Simulation summary

1. ordered Na0.25Li0.75Cl0.5I0.5 [C2]: PET-MAD-S 1.6 (machine-learned potential) atomic volume 27.9 Å3/atom
2. Sc-Zn-Al compound Sc2ZnAl [Cmmm]: r2SCAN atomic volume 18.9 Å3/atom
3. Rh-Cd-Au-Zn compound Rh2CdAu3Zn6 [I4mm]: PET-OMat-S (machine-learned potential) atomic volume 15.7 Å3/atom
4. bismuth selenobromide (BiSeBr) [P2_1/m]: HSE06+D3(BJ) atomic volume 30.2 Å3/atom
5. Hf4SnPbAs6 (hafnium tin lead arsenide) [I-42m]: PBEsol atomic volume 20.0 Å3/atom
6. Ge2Mg2Si [Cm]: r2SCAN atomic volume 21.1 Å3/atom
7. Pb3MgZnTe5 (lead magnesium zinc telluride) [R3m]: rev-vdW-DF2 atomic volume 31.8 Å3/atom
8. ordered Ba0.5Sr0.5PdZn [P-3m1]: LDA atomic volume 23.3 Å3/atom
9. AgIn4Sb (silver indium antimonide) [C2/m]: PBEsol atomic volume 24.1 Å3/atom
10. TiNbO4 (titanium niobium oxide) [I-4m2], -2% [001] uniaxial strain: r2SCAN atomic volume 12.3 Å3/atom
11. AlCdSSb [R3m]: optB86b-vdW atomic volume 27.5 Å3/atom
12. Ca3S4Sb2Te2 [R-3m], (0001) biaxial strain, ε = -0.75%: r2SCAN+D3(BJ) atomic volume 25.9 Å3/atom